[B3LYP-D4/C-PCM] first transition state in the aqueous cleavage of the Si-N bond of Si(NH2)F2-NHSiH3 (a cluster model of silicon nitride) by HF with H3O⁺, 3 further explicit waters, etchant at 1 mol/L, its parts already together, associative path; at this point: Si-O forms and H transfer: Si-N distance (bond to the leaving group) = 1.675 Å, magnitude of the imaginary frequency = 155 cm-1, Si-O distance (forming bond) = 2.331 Å, angle between the forming bond and the bond to the leaving group = 86 degrees